Computed values

r2SCAN+U run on Sm₂MnTiO₆ in P2₁/c finished: non-4f contribution to the total magnetic moment = 0.00 μB per formula unit
hybrid DFT (HSE06) run on Au₂Se in P4/nmm finished: computed E_g = 0.33 eV